Calculated properties

1. amorphous InGaZnO4 (cooled at 270 K/ps), O atom (bonded to 3 Ga and 1 Zn; to 3 Ga without the defect; 3.06 Å from the defect) at an O vacancy holding two H (charge +2; as one H on metal and a hydroxyl; the missing O was bonded to 3 Zn; nearest metals Zn at 1.8 Å, Zn at 2.2 Å, Zn at 2.5 Å, Zn at 3.2 Å and In at 3.7 Å): r²SCAN (remark: not checked against measurements; a learned potential made the glass; without the cell's charged background, about 0.2 eV higher per unit of positive charge; with the core hole its sign may differ) initial-state O 1s binding-energy shift (relative to its element's mean in the defect-free film) 0.87 eV, initial-state O 1s binding-energy shift (relative to the same atom without the defect) 0.34 eV